Simulation summary

reactant complex of the gas-phase oxidative addition WCp2 + Cl2 → WCp2Cl2, triplet state by PBE0-D3(BJ)//ωB97X-D3(BJ) (remark: not checked against measurements; strong spin-orbit coupling is left out) => enthalpy at 298 K relative to the separated reactants -8.6 kJ/mol
pre-reaction complex of the gas-phase protolysis ReCl5 + H2O2 → Re(OOH)Cl4 + HCl, triplet state by ωB97M-V//ωB97X-D3(BJ) (remark: not checked against measurements; strong spin-orbit coupling is left out) => enthalpy at 298 K relative to the separated reactants -54.4 kJ/mol